PBEsol gives LiLa2NiO6 [R-3] an average volume per atom of 11 Å³ per atom.